crystal & system & functional & remark & segregation energy from the same sort of site in bulk CoSi2 (negative if bound) (most stable site) [eV] \\
\hline
Ru substituting for Si at the Σ11 (113)[1-10] symmetric tilt grain boundary in fluorite CoSi2 & 1.07 solute atoms per nm² & DFT (PBEsol) & not checked against measurements & -1.18 \\